Br-covered Ir(111) (1.0 Br atoms per nm² on the terrace), etch step *IrBr2 + *Br → IrBr3(g) (the Ir is an adatom, and takes Br from the terrace), 1.02 nm² supercell
functional: RPBE//r2SCAN+rVV10
remark: not checked against measurements; a higher saddle may lie on the way
activation barrier: -0.07 eV